First-principles data

crystal & system & functional & calculated smallest valence-to-conduction band gap at the same k-point [eV] \\
\hline
phenanthrene (C14H10) & at 4 GPa & r2SCANh & 3.192 \\